Task: estimate the HISS result for the F_i-Hf_In associate in monoclinic indium gallium zinc oxide InGaZnO4 (P2/m) (cation-ordered structure, In site coordinated by 6 O, average distance 2.19 Å, total magnetic moment 1 μB for q = +1 and 0 μB for q = 0, metastable configuration for q = 0) (remark: such barriers missed their lab check, and real ones can be far lower).
Answer: electron capture barrier E_b (classical, CCD, initial charge state q = +1) 0.02 eV, nonradiative electron capture barrier in the Marcus approximation, charge state +1 before capture 0.03 eV and activation barrier for capture of a hole at charge 0, Marcus model 0.00 eV

Task: estimate the PBEsol ΔSCF on r2SCAN+rVV10 geometries result for a Si atom (in C4H12NSi; bonded to 2 C and N, and to C of the surface) of reacted SiMe3(NMe2) (split into C4H12NSi (on C and Si) and CH3 (on Si)) on bare 4H-SiC(11-20) (coverage 0.93 per nm²) (remark: its lab check passed, but had no case like this; other products may be lower).
Answer: Si 2p3/2 core-level binding energy (CLBE, from the surface's pre-adsorption vacuum level, aligned to one measured peak) 106.76 eV and Si 2p3/2 chemical shift referenced to the substrate's own Si 2p3/2 line 1.19 eV

Task: estimate the LAK on r2SCAN geometries result for an O atom (neighbours Ga at 1.85 Å (which has 3 O), Ga at 1.89 Å (4 O), In at 2.24 Å (4 O); 2.6 Å from the defect) at an O vacancy with one H 3.0 Å away (charge 0; as H on metal; the missing O was bonded to 2 In, 1 Ga and 1 Zn; the metals nearest to the vacant site are In at 2.0 Å, In at 2.1 Å, In at 2.5 Å, Zn at 2.6 Å and Ga at 3.2 Å) in amorphous indium gallium zinc oxide with an atomic ratio of In:Ga:Zn = 3:1:1 (remark: not checked against measurements; a learned potential made the glass; this form is never the stable one in HSE06).
Answer: ¹⁷O a_iso -54.5 MHz, oxygen-17 principal hyperfine parameter A of smallest magnitude -45.8 MHz, intermediate-magnitude principal value of the ¹⁷O hyperfine tensor -46.3 MHz and principal ¹⁷O hyperfine coupling constant of largest magnitude -71.5 MHz

Q: What does r2SCAN+rVV10 give for an N atom (bonded to 2 C and Sn, and to Si of the surface; one of 2 alike) of intact adsorbed Sn(NMe2)4 on dehydrated amorphous SiO2 with strained, exposed Si sites and 1.4 free OH/nm² (surface concentration Γ = 0.69 nm⁻²) (remark: one small patch, and a learned potential made the glass; the surface is metastable, as it has a lower form)?
A: The N-C bond length (min) is 1.48 Å, the longest N-C bond distance is 1.49 Å, the N–Sn bond length is 2.34 Å, the adsorbate–surface N–Si bond length is 1.90 Å and the height above the topmost non-hydrogen atom of the adsorbate-free surface is 0.8 Å.

Q: What does HSE06 give for a near-interface H interstitial at Al2SiO5 on GaN(0001) (3.9 Å from interface 1 on the GaN side, Ga-polar GaN(0001)/Al2SiO5, bound to 1 N in the +1 charge state and 3 Ga in the -1 state) (remark: one site in one model; one charge is only metastable; the H stays a proton, with its electrons on the stack's own atoms; this method missed its lab check; includes rebonding)?
A: The trap energy E_T − E_v in GaN band-edge reference, vertical transition 0 → +1 is 2.29 eV, the ionic relaxation energy in charge state +1 after a vertical transition from charge state 0 is 1.23 eV and the mass-weighted displacement ΔQ between charge states +1 and 0 is 8.9 amu^½ Å.

Task: estimate the rev-vdW-DF2 result for the reaction Ir(EtCp)(CO)2* + O* → Ir(CO)2* + cyclo[C(CH2CH3)(O)CHCHCHCH]* on Ir(111) precovered with 7.4 O per nm² (slab area 1.61 × 10⁻¹⁴ cm² per cell) (remark: this method missed its lab check on clean surfaces' barriers; the barrier may be too low, as DFT didn't follow the whole path; DFT didn't follow the whole path).
Answer: transition-state energy relative to the separately adsorbed reactants 1.62 eV

Task: estimate the RPBE result for boundary diffusion of O in hcp Ti along the (10-11)[1-210] symmetric tilt boundary (remark: the same calculation in r2SCAN missed its lab check).
Answer: interstitial O E_m ∥ [1-210] 1.73 eV and interstitial O E_m ∥ [10-1-2] 1.81 eV

Task: estimate the rev-vdW-DF2 result for Ta adatom on free-standing monolayer 2H-MoS2 (remark: the same atoms are lower as another defect; such values missed their lab check).
Answer: donor level (+/0) above E_v 0.84 eV, donor level (+/0) below E_c 0.88 eV and defect level ε(+1/0) with respect to the vacuum level -5.32 eV

Task: estimate the LAK on r2SCAN geometries result for an H atom (neighbours Zn at 1.73 Å (which has 4 O), In at 1.83 Å (4 O); nearest O at 2.24 and 2.63 Å) at an O vacancy with one H 2.6 Å away (charge 0; as H on metal; the missing O was bonded to 3 In and 1 Zn; the metals nearest to the vacant site are In at 1.8 Å, Zn at 1.9 Å, In at 2.2 Å, In at 2.7 Å and In at 3.4 Å) in amorphous indium zinc oxide with an atomic In:Zn ratio of 2:1 (remark: not checked against measurements; a learned potential made the glass; the structure isn't a minimum in HSE06; it may ionize in a larger cell; this form is never the stable one in HSE06).
Answer: Fermi contact term of the ¹H hyperfine interaction 41.4 MHz, smallest-magnitude principal value of the ¹H hyperfine tensor 40.1 MHz, intermediate-magnitude principal value of the ¹H hyperfine tensor 40.4 MHz and ¹H HFCC (largest-magnitude principal component) 43.6 MHz

Q: What does LAK on r2SCAN geometries give for a Zn atom (bonded to 5 O; 3.41 Å from the defect) at an O vacancy holding two H (charge +2; as one H on metal and a hydroxyl; the missing O was bonded to 1 Ga and 3 Zn; nearest metals Ga at 1.7 Å, Zn at 2.1 Å, Zn at 2.1 Å, Zn at 2.3 Å and Zn at 3.4 Å) in amorphous gallium zinc oxide with an atomic Ga:Zn ratio of 1:5 (remark: such values missed their lab check; a learned potential made the glass)?
A: The C_Q(⁶⁷Zn) is -12.2 MHz.

Q: What does r2SCAN+rVV10 give for one Ar atom in GeO2 in non-crystalline form (at rest in the lowest-energy site of one cell, centered 3.38 Å from the nearest atom of the pristine glass, shortest contact Ar–O 3.39 Å) (remark: a learned potential made the glass)?
A: The harmonic vibrational frequency of the guest's highest mode with the glass atoms frozen is 50 cm^-1, the 2nd largest harmonic wavenumber of the guest species with the host immobilized is 50 cm^-1 and the 3rd highest harmonic eigenfrequency of the guest with the glass immobilised is 30 cm^-1.

Q: What does RPBE ΔSCF on r2SCAN+rVV10 geometries give for a C atom (bonded to 3 H and C) of intact adsorbed BuPO3H2 on bare Mo(110) (coverage 0.65 per nm²) (remark: not checked against measurements)?
A: The core-level C 1s binding-energy shift (relative to C bonded to 3 H and C in gaseous BuPO3H2, after adding the adsorbate-free surface's work function) is -1.37 eV.

Task: estimate the r2SCAN ΔSCF result for a W atom (bonded to 2 O at 2.18 to 2.26 Å and 10 W at 2.65 to 3.21 Å; 3.6 Å from the defect's centre; in the electrode's outer plane) at F on O's site (1.8 Å into the amorphous Al2O3 from the electrode's outer plane) in a stack of metal-insulator-metal stack (amorphous Al2O3, W(110) electrodes, O excess of 6.2 atoms/nm²) (remark: atoms' shifts narrowly missed their lab check; one small model of the interface; the stack has a lower, rebuilt form; includes a wider rearrangement of the stack; atoms move off their sites).
Answer: W 4f core-level shift relative to the same atom in the defect-free structure -0.48 eV

Task: estimate the r²SCAN result for an O atom (bonded to 2 Ga and 1 Zn; 3.28 Å from the defect) at interstitial H (charge -1; as a hydroxyl; nearest metals Ga at 2.3 Å, Zn at 2.4 Å, Ga at 2.5 Å, Ga at 2.5 Å and Zn at 2.7 Å) in amorphous gallium zinc oxide with an atomic Ga:Zn ratio of 2:1 (remark: not checked against measurements; a learned potential made the glass; metals trap two of the electrons; includes a lasting rearrangement of the glass; without the cell's charged background, about 0.2 eV higher per unit of positive charge; with the core hole its sign may differ).
Answer: initial-state contribution to the O 1s binding energy shift from the average over O atoms in the defect-free film 0.01 eV and change in the atom's initial-state O 1s binding energy on introducing the defect 0.30 eV

Task: estimate the r2SCAN-D4//ωB97X-D3(BJ) result for the gas-phase ligand exchange MoCp2Cl2 + SiH3N(CH3)2 → Mo(N(CH3)2)Cp2Cl + SiH3Cl (remark: not checked against measurements).
Answer: H(products) − H(reactants) at 298 K 45.7 kJ/mol

Q: What does HSE06 give for the Ta_Hf-Si_Hf associate in ordered Hf0.5Zr0.5O2 (Pc) (polar orthorhombic phase, Hf and Zr in alternate (001) planes, charge 0, spin 1/2, about C1 symmetry, nucleus: Si with 4 O at 1.64 to 1.69 Å, part of the defect, 4.16 Å from the atom with the most spin) (remark: this charge is never the stable one; the isotropic part lacks core polarization)?
A: The isotropic part of the ²⁹Si hyperfine tensor is -0.04 MHz and the anisotropic ²⁹Si hyperfine constant b (A∥ = a + 2b) is -0.20 MHz.

Q: What does r2SCAN+rVV10//rev-vdW-DF2 give for the elementary step HCOOH* → COOH* + H* on CH2CHCHCH2-covered Ru(0001) with 2.0 preadsorbed CH2CHCHCH2 per nm² (slab area 1.02 × 10⁻¹⁴ cm² per cell) (remark: the same calculation in rev-vdW-DF2 missed its lab check on clean surfaces' barriers; any barrier to entering the layer is left out)?
A: The saddle-point energy with respect to the gaseous reactant is -0.87 eV.

Q: What does r²SCAN give for the oxygen vacancy (V_O) close to the interface of ZnO(11-20) with amorphous Al2O3 (5.3 Å into the amorphous Al2O3 from interface 1, total charge 0, reaction: the O vacancy + H2 → 2 H on its cations) (remark: one path at one site in one model; not checked against measurements)?
A: The forward reaction barrier is 0.65 eV, the reverse barrier is 1.80 eV and the reaction energy is -1.15 eV.

Task: estimate the r²SCAN result for K_Ta in trigonal tantalum nitride Ta2N (P-31m) (remark: not checked against measurements).
Answer: heat of solution of potassium (references: bulk K and bulk Ta) 5.39 eV

Q: What does LDA give for Hf0.25Zr0.75O2 + 12.5 at.% Gd (cation basis), orthorhombic Pbca, antipolar, with 3.12% of O sites empty to balance the dopant charge (0 GPa, Zr21Hf7Gd4O62 quasirandom supercell, single configuration) (remark: not checked against measurements)?
A: The shortest edge length of the pseudo-cubic unit cell is 5.050 Å, the intermediate pseudocubic lattice parameter is 5.096 Å and the longest cell edge in the pseudocubic setting is 5.189 Å.

Task: estimate the PBEsol ΔSCF on r2SCAN+rVV10 geometries result for a surface Zr atom (bonded to 7 O, and to F of the adsorbate; 1.7 Å below the adsorbate-free surface's top heavy atom) beside intact adsorbed BF3 on surface-hydroxylated m-ZrO2(-111) (4.5 OH_br/nm²) (surface concentration Γ = 0.75 nm⁻²) (remark: its lab check passed, but had no case like this; its calibration, in a metal, may not carry over; a bond of the surface opens; less sure for a transition metal in a compound).
Answer: Zr 3d5/2 core-level binding energy (CLBE, from the surface's pre-adsorption vacuum level, aligned to one measured peak) 186.10 eV

Q: What does ωB97X-D3(BJ) give for gaseous Mo(SiHCl2)I3?
A: The molecular dipole moment is 2.42 D.

Task: estimate the HSE06 ΔSCF on r2SCAN+rVV10 geometries result for an N atom (bonded to H, C and Si, and to Mg of the surface; one of 2 alike) of intact adsorbed SiH2(NHtBu)2 on bare MgO (100) substrate (surface concentration Γ = 0.71 nm⁻²) (remark: not checked against measurements).
Answer: core-level N 1s binding-energy shift (relative to N bonded to H, C and Si in gaseous SiH2(NHtBu)2) -0.92 eV

Task: estimate the r²SCAN result for an O atom (bonded to 1 In and 3 Zn; 2.91 Å from the defect) (the higher in shift of 2 such) at an O vacancy holding two H (charge 0; as two H on metals; the missing O was bonded to 4 Zn; nearest metals Zn at 1.7 Å, Zn at 2.0 Å, Zn at 2.5 Å, Zn at 3.1 Å and Zn at 3.4 Å) in amorphous In-Zn oxide (In:Zn = 1:3) (remark: not checked against measurements; a learned potential made the glass; includes a lasting rearrangement of the glass; with the core hole its sign may differ).
Answer: initial-state contribution to the O 1s binding energy shift from the average over O atoms in the defect-free film 0.44 eV and change in the atom's initial-state O 1s binding energy on introducing the defect 0.22 eV